First-principles data

With GGA-PBEsol, we obtain for the band of the C-C stretch of CH3 bonded to C (one mode per cell) at the reacting site after the step O-SiMe3* + AlMe2(OiPr) → O-AlMe(OiPr)* + SiMe4 (earlier: SiMe3(NMe2) binds at O-H and loses NMe2 as HNMe2) on SiO2(101) (α-cristobalite, 4.9 single silanols/nm²) (1.6 nm² cell) (remark: such values missed their lab check in r2SCAN+rVV10; the product may have lower forms) a harmonic frequency ω of 850 cm-1.